Simulation summary

Calculations on Hg on the Si site in beta-Si<sub>3</sub>N<sub>4</sub> (charge -3, spin 1/2, about Cs symmetry, nucleus: Hg with 3 N at 2.21 to 2.42 Å, part of the defect and with the most spin) with r2SCAN on HSE06 geometries (remark: this charge is never the stable one; the isotropic part lacks core polarization) yield an isotropic ¹⁹⁹Hg hyperfine coupling a of 20493 MHz and an anisotropic ¹⁹⁹Hg hyperfine constant b (A∥ = a + 2b) of 128 MHz.